Simulation summary

Formula, System, Functional, Remark, Bader charge of O (ground state) [e], "Bader charge of O (with the core hole, counting its charge) [e]"
"hydroxylated monoclinic HfO2(-111), with 2.3 terminal OH and 2.3 bridging OH per nm²", "surface O atom (bonded to 3 Hf, and to Si of the adsorbate; 1.0 Å below the adsorbate-free surface's top heavy atom) beside intact adsorbed SiH3Cl, coverage 0.76 per nm²", r²SCAN on r²SCAN+rVV10 geometries, "partly dissociated, with a bond stretched by over 18%; at best metastable, as a reacted form is lower", -1.52, -0.91